* AgAlSTe (I2_12_12_1): r2SCAN+rVV10 shifted to the HSE06 gap static refractive index n(0) 2.54, clamped-ion dielectric permittivity ε(∞) 6.43, real refractive index (589 nm) 2.74, long-wavelength Δn 0.063, Δn at 589 nm 0.049, lowest photon energy with direct absorption coefficient α_dir ≥ 1 μm⁻¹ 2.38 eV
* AtBr3K4 (Cmmm): r2SCAN+rVV10 shifted to the HSE06 gap static refractive index n(0) 1.67, clamped-ion dielectric permittivity ε(∞) 2.81, real refractive index (589 nm) 1.71, long-wavelength Δn 0.002, Δn at 589 nm 0.003, Abbe's number 30
* Ag2BeS4Si (I-4): r2SCAN shifted to the HSE06 gap static refractive index n(0) 2.38, clamped-ion dielectric permittivity ε(∞) 5.68, real refractive index (589 nm) 2.49, long-wavelength Δn 0.078, Δn at 589 nm 0.087, Abbe's number 18
* Hf2N2O (P1): r2SCAN shifted to the HSE06 gap static refractive index n(0) 2.48, clamped-ion dielectric permittivity ε(∞) 6.14, real refractive index (589 nm) 2.57, long-wavelength Δn 0.024, Δn at 589 nm 0.028, Abbe's number 20
* Br8Cd3Rb2 (C2/m): r2SCAN+rVV10 shifted to the HSE06 gap static refractive index n(0) 1.80, clamped-ion dielectric permittivity ε(∞) 3.24, real refractive index (589 nm) 1.84, long-wavelength Δn 0.012, Δn at 589 nm 0.016, Abbe's number 27
* Ca6MnN5 (P6_3/mcm): r2SCAN shifted to the HSE06 gap static refractive index n(0) 2.30, clamped-ion dielectric permittivity ε(∞) 5.27, real refractive index (589 nm) 2.49, long-wavelength Δn 0.031, Δn at 589 nm 0.146, lowest photon energy with direct absorption coefficient α_dir ≥ 1 μm⁻¹ 2.58 eV
* FeLuO6Sr2 (Fm-3m): r2SCAN+U shifted to the HSE06 gap static refractive index n(0) 2.48, clamped-ion dielectric permittivity ε(∞) 6.13, real refractive index (589 nm) 2.79, lowest photon energy with direct absorption coefficient α_dir ≥ 1 μm⁻¹ 2.73 eV, theoretical optical absorption onset relative to E_g 0.20 eV, lowest photon energy with direct absorption coefficient α_dir ≥ 10 μm⁻¹ 2.86 eV
* F6Fr2Ir (I4/mmm): r2SCAN shifted to the HSE06 gap static refractive index n(0) 1.57, clamped-ion dielectric permittivity ε(∞) 2.46, real refractive index (589 nm) 1.59, long-wavelength Δn 0.023, Δn at 589 nm 0.024, lowest photon energy with direct absorption coefficient α_dir ≥ 1 μm⁻¹ 5.73 eV
* Cl2I2Rb2Sn (I4/mmm): r2SCAN+rVV10 shifted to the HSE06 gap static refractive index n(0) 2.07, clamped-ion dielectric permittivity ε(∞) 4.29, real refractive index (589 nm) 2.32, long-wavelength Δn 0.013, Δn at 589 nm 0.157, lowest photon energy with direct absorption coefficient α_dir ≥ 1 μm⁻¹ 1.90 eV
* C20H34N4O4S2 (P-1): r2SCAN+rVV10 shifted to the HSE06 gap static refractive index n(0) 1.68, clamped-ion dielectric permittivity ε(∞) 2.83, real refractive index (589 nm) 1.71, long-wavelength Δn 0.232, Δn at 589 nm 0.262, Abbe's number 32
* CrO6PuRb (P2_1): r2SCAN shifted to the HSE06 gap static refractive index n(0) 1.83, clamped-ion dielectric permittivity ε(∞) 3.37, real refractive index (589 nm) 1.89, long-wavelength Δn 0.216, Δn at 589 nm 0.228, Abbe's number 17
* AsCuMn (Pnma): r2SCAN shifted to the HSE06 gap static refractive index n(0) 5.02, clamped-ion dielectric permittivity ε(∞) 25.2, real refractive index (589 nm) 5.15, long-wavelength Δn 0.600, Δn at 589 nm 1.215, lowest photon energy with direct absorption coefficient α_dir ≥ 1 μm⁻¹ 0.64 eV
* LiScOS (P21/c): r2SCAN shifted to the HSE06 gap static refractive index n(0) 2.14, clamped-ion dielectric permittivity ε(∞) 4.59, real refractive index (589 nm) 2.22, long-wavelength Δn 0.079, Δn at 589 nm 0.089, Abbe's number 21
* C8H18Cl3O5Pr (P-1): r2SCAN+rVV10 shifted to the HSE06 gap static refractive index n(0) 1.65, clamped-ion dielectric permittivity ε(∞) 2.71, real refractive index (589 nm) 1.66, long-wavelength Δn 0.022, Δn at 589 nm 0.024, Abbe's number 55
* B2Cr2Ni (Immm): r2SCAN shifted to the HSE06 gap static refractive index n(0) 5.62, clamped-ion dielectric permittivity ε(∞) 31.5, real refractive index (589 nm) 6.50, long-wavelength Δn 0.958, Δn at 589 nm 2.201, lowest photon energy with direct absorption coefficient α_dir ≥ 1 μm⁻¹ 1.16 eV
* C7H9AuCl2N (C2/m): r2SCAN+rVV10 shifted to the HSE06 gap static refractive index n(0) 1.89, clamped-ion dielectric permittivity ε(∞) 3.58, real refractive index (589 nm) 1.96, long-wavelength Δn 0.345, Δn at 589 nm 0.412, lowest photon energy with direct absorption coefficient α_dir ≥ 1 μm⁻¹ 2.81 eV
* CuMgScSe3 (P2_1/m): r2SCAN shifted to the HSE06 gap static refractive index n(0) 2.82, clamped-ion dielectric permittivity ε(∞) 7.95, real refractive index (589 nm) 3.20, long-wavelength Δn 0.113, Δn at 589 nm 0.223, lowest photon energy with direct absorption coefficient α_dir ≥ 1 μm⁻¹ 2.27 eV
* CoCs2I5 (I4mm): r2SCAN+U+rVV10 shifted to the HSE06 gap static refractive index n(0) 3.32, clamped-ion dielectric permittivity ε(∞) 11.1, real refractive index (589 nm) 1.80, long-wavelength Δn 1.296, Δn at 589 nm 0.042, lowest photon energy with direct absorption coefficient α_dir ≥ 1 μm⁻¹ 0.46 eV
* Na2Sb2(C2O4)F6 (C2/c): r2SCAN shifted to the HSE06 gap static refractive index n(0) 1.64, clamped-ion dielectric permittivity ε(∞) 2.70, real refractive index (589 nm) 1.67, long-wavelength Δn 0.187, Δn at 589 nm 0.203, Abbe's number 36
* As2CaCdSr (Cmc2_1): r2SCAN+rVV10 shifted to the HSE06 gap static refractive index n(0) 3.03, clamped-ion dielectric permittivity ε(∞) 9.17, real refractive index (589 nm) 3.63, long-wavelength Δn 0.075, Δn at 589 nm 0.280, lowest photon energy with direct absorption coefficient α_dir ≥ 1 μm⁻¹ 1.52 eV
* Ce3GeNaS7 (P6_3): r2SCAN shifted to the HSE06 gap static refractive index n(0) 2.30, clamped-ion dielectric permittivity ε(∞) 5.29, real refractive index (589 nm) 2.38, long-wavelength Δn 0.021, Δn at 589 nm 0.028, Abbe's number 22
* AsBiCs2Li4 (Pmm2): r2SCAN+rVV10 shifted to the HSE06 gap static refractive index n(0) 2.53, clamped-ion dielectric permittivity ε(∞) 6.41, real refractive index (589 nm) 3.10, long-wavelength Δn 0.044, Δn at 589 nm 0.351, lowest photon energy with direct absorption coefficient α_dir ≥ 1 μm⁻¹ 1.76 eV
* CaTe4Y2 (P2/m): r2SCAN shifted to the HSE06 gap with spin–orbit coupling static refractive index n(0) 2.72, clamped-ion dielectric permittivity ε(∞) 7.41, real refractive index (589 nm) 3.26, long-wavelength Δn 0.157, Δn at 589 nm 0.427, lowest photon energy with direct absorption coefficient α_dir ≥ 1 μm⁻¹ 2.24 eV
* AtCd2P (I-42d): r2SCAN shifted to the HSE06 gap with spin–orbit coupling static refractive index n(0) 2.70, clamped-ion dielectric permittivity ε(∞) 7.29, real refractive index (589 nm) 2.98, long-wavelength Δn 0.048, Δn at 589 nm 0.021, lowest photon energy with direct absorption coefficient α_dir ≥ 1 μm⁻¹ 1.24 eV
* AgBr6ErFr2 (Fm-3m): r2SCAN+rVV10 shifted to the HSE06 gap (remark: 4f levels left out) static refractive index n(0) 1.88, clamped-ion dielectric permittivity ε(∞) 3.53, real refractive index (589 nm) 1.92, Abbe's number 29, lowest photon energy with direct absorption coefficient α_dir ≥ 1 μm⁻¹ 4.93 eV, theoretical optical absorption onset relative to E_g 0.47 eV
* Rb2AuTaS4 (Fddd): r2SCAN+rVV10 shifted to the HSE06 gap static refractive index n(0) 2.22, clamped-ion dielectric permittivity ε(∞) 4.94, real refractive index (589 nm) 2.37, long-wavelength Δn 0.151, Δn at 589 nm 0.161, Abbe's number 9.4
* SrHgSiS4 (Ama2): r2SCAN+rVV10 shifted to the HSE06 gap static refractive index n(0) 2.31, clamped-ion dielectric permittivity ε(∞) 5.35, real refractive index (589 nm) 2.43, long-wavelength Δn 0.207, Δn at 589 nm 0.239, Abbe's number 15
* CsLaW2O8 (C2/c): r2SCAN shifted to the HSE06 gap static refractive index n(0) 2.06, clamped-ion dielectric permittivity ε(∞) 4.23, real refractive index (589 nm) 2.10, long-wavelength Δn 0.046, Δn at 589 nm 0.050, Abbe's number 32
* LuTiO3 (Pnma): r2SCAN+U shifted to the HSE06 gap static refractive index n(0) 2.22, clamped-ion dielectric permittivity ε(∞) 4.95, real refractive index (589 nm) 2.42, long-wavelength Δn 0.110, Δn at 589 nm 0.233, lowest photon energy with direct absorption coefficient α_dir ≥ 1 μm⁻¹ 2.47 eV
* Cs2O7P2Rb2 (C2/m): r2SCAN shifted to the HSE06 gap static refractive index n(0) 1.60, clamped-ion dielectric permittivity ε(∞) 2.55, real refractive index (589 nm) 1.61, long-wavelength Δn 0.007, Δn at 589 nm 0.008, Abbe's number 70
* Ca5P6Sn2 (Pbam): r2SCAN shifted to the HSE06 gap static refractive index n(0) 3.03, clamped-ion dielectric permittivity ε(∞) 9.17, real refractive index (589 nm) 3.60, long-wavelength Δn 0.158, Δn at 589 nm 0.228, lowest photon energy with direct absorption coefficient α_dir ≥ 1 μm⁻¹ 1.46 eV
* AgBO2 (C2/m): r2SCAN shifted to the HSE06 gap static refractive index n(0) 1.84, clamped-ion dielectric permittivity ε(∞) 3.40, real refractive index (589 nm) 1.88, long-wavelength Δn 0.036, Δn at 589 nm 0.037, Abbe's number 30